Calculated properties

gaseous SeH(OtBu), name: (tert-butoxo)hydridoselenium by binary-encounter-Bethe (BEB) theory on Hartree-Fock orbitals with an ωB97M-V threshold (remark: not checked against measurements) -> Maxwellian EII rate coefficient at kT_e = 2 eV 4.3e-16 m³/s, Maxwellian EII rate coefficient at kT_e = 3 eV 3.2e-15 m³/s, Maxwellian EII rate coefficient at kT_e = 5 eV 2e-14 m³/s, Maxwellian EII rate coefficient at kT_e = 10 eV 1.1e-13 m³/s
freestanding Ga2O3 membrane with (100) faces and 6 cation layers, taken from the β polymorph (C2/m), indexed on a 12.2 × 3.0 × 5.8 Å cell, 2×1 cell, with 2 × (O replaced by NH) on each face per 35 Å² cell by r2SCAN+rVV10 (remark: not checked against measurements) -> mean interplanar spacing of cation planes 1 and 2 over both film surfaces, indexed from each surface inwards 2.977 Å, mean interplanar spacing of cation planes 2 and 3 over both film surfaces, indexed from each surface inwards 2.952 Å, mean interplanar spacing of cation planes 3 and 4 over both film surfaces, indexed from each surface inwards 2.970 Å
free-standing (112)-oriented anatase TiO2 film (I41/amd, 4 cation layers thick), before adsorption by one-shot HSE06 on r2SCAN+rVV10 orbitals and geometries (remark: not checked against measurements; these methods wrongly put other TiO2 phases below rutile) -> energy difference ΔE relative to the bulk tetragonal rutile (P42/mnm) phase 294.8 meV per cation, energy of the parent bulk crystal relative to bulk rutile (P42/mnm) -90.5 meV per cation
the gas-phase dissociative electron attachment e⁻ + Hacnac → CH3NHC(CH3)CHCO + CH3⁻, parent molecule: 4-methylamino-3-penten-2-one by PBE0-D3(BJ)//ωB97X-D3(BJ) (remark: not checked against measurements) -> thermodynamic energy threshold E_thr at 0 K 3.68 eV
Ir(CH2CHCH2)(CO)2* dissociation into Ir(CH2CHCH2)(CO)* and CO* on the Al/Ir-terminated IrAl(110) surface by optB88-vdW//rev-vdW-DF2 (remark: this method puts whole depositions too far uphill) -> surface reaction energy ΔE, each adsorbate in its own cell -0.49 eV
H_i in the Mo(110)-electrode/amorphous SiO2/Mo(110)-electrode stack with 1.8 nm⁻² of excess O, separation of 1.0 Å from the electrode's top atomic plane facing interface 1, areal concentration 8.9×10¹³ cm⁻² by r2SCAN (remark: one site in one model; only its sign was checked against measurements) -> change in the barrier to electrons at the gate electrode (positive when the effective work function goes up) 0.02 eV
reaction MeCpH* → (MeCp)* + H* on Rh(211), MeCpH: 1-methylcyclopentadiene by rev-vdW-DF2 (remark: this method missed its lab check) -> intrinsic activation energy of the surface step, from the adsorbed reactant 0.62 eV, transition-state energy referenced to the vapour-phase reactant -2.27 eV
H2 adsorbed on Ru(0001) precovered with 1.3 dmbd per nm², 1.59 nm² cell, dmbd: 2,3-dimethylbutadiene by r2SCAN+rVV10//rev-vdW-DF2 (remark: the same calculation in rev-vdW-DF2 missed its lab check on clean surfaces; it may split as it lands; the clean surface's cell may differ in width) -> adsorption energy penalty vs. the clean surface (positive = weaker binding) 0.06 eV
amorphous In-Ga-Zn oxide (In:Ga:Zn = 1:3:2), O atom (bonded to 1 In and 2 Ga; 3.39 Å from the defect) at an O vacancy (charge 0; the missing O was bonded to 3 Ga; nearest metals Ga at 1.4 Å, Ga at 1.7 Å, Ga at 1.9 Å, Zn at 3.5 Å and Zn at 3.5 Å) by r2SCAN (remark: not checked against measurements; a learned potential made the glass; with the core hole its sign may differ) -> O 1s XPS binding energy shift (initial-state approximation) referenced to the mean of all O sites in the defect-free film 0.29 eV, initial-state ΔBE(O 1s) vs. the same atom without the defect 0.04 eV
adsorbate-free TiN(100) paired with non-crystalline SiO2 bearing 4.1 OH per square nanometre, initial uptake of tricarbonyl(trimethylenemethane)ruthenium after the inhibitor thiophene (100 Pa; a full layer wherever it stays), gas-phase precursor at a pressure of 10 Pa by transition-state theory on r2SCAN+rVV10 (no better than guessing on published processes) (remark: this method missed its lab check on sticking probabilities; first steps on ideal surfaces, not a film's selectivity; one patch of a glass that a learned potential made; the reference surface relaxed to a lower form; the slab has a lower form; this approach missed its lab check on selectivity) -> log10 of the uptake rate on TiN(100) over that on SiO2 at 150 °C 7.2
Y-doped wurtzite Zn0.67Mg0.33O with Y on 12.5% of cation sites and charge-compensating vacancies on 6.25% of cation sites, σ = 0, single SQS configuration, Zn23Mg16Y6O48 by r2SCAN+rVV10 (remark: the same calculation in HSE06 missed its lab check) -> calculated energy band gap (counting any defect levels) 2.30 eV
Ca-substituted Pbca HfO2 (antipolar orthorhombic), Ca/(all cations) = 3.12%, compensating O vacancy site fraction = 1.56%, lattice-matched to the polar phase's (111) plane under -3% biaxial strain, own minimum-energy orientation, cation disorder from a single Hf31CaO63 SQS by LDA (remark: not checked against measurements) -> shortest pseudocubic lattice parameter 4.907 Å, intermediate axis length of the pseudocubic unit cell 4.975 Å, maximum pseudocubic lattice parameter 5.123 Å
a-InGaZnO (In:Ga:Zn = 3:1:2), Ga atom (bonded to 4 O at 1.85 to 1.91 Å), non-defective cell, melt-quench realization 3 by r2SCAN with semicore states (remark: such values missed their lab check; a learned potential made the glass; the sign means little, as η is near 1) -> C_Q(⁷¹Ga) 14.0 MHz
charge-compensated La/Ga co-doped polar orthorhombic ZrO2 (Pca2_1) with La on 6.25% and Ga on 6.25% of cation sites and vacancies on 3.12% of O sites, σ = 0, single SQS configuration, Zr28La2Ga2O62 by r2SCAN (remark: not checked against measurements; the polar phase is strongly distorted) -> cell length a 5.298 Å, cell parameter b 5.105 Å, unit-cell parameter c 5.137 Å
the reaction Mo((CH3)3CNH)(NH2)* → Mo((CH3)3CNH2)(NH)* on Mo/N-terminated β-Mo2N(001) by optB88-vdW//rev-vdW-DF2 (remark: this method puts whole depositions too far uphill; the program warned about an electronic state) -> surface reaction energy ΔE, each adsorbate in its own cell 1.03 eV
the gas-phase dissociation Hf(OtBu)2 → Hf(OtBu) + OtBu by ωB97M-V//ωB97X-D3(BJ) (remark: not checked against measurements) -> dissociation energy at 0 K 5.29 eV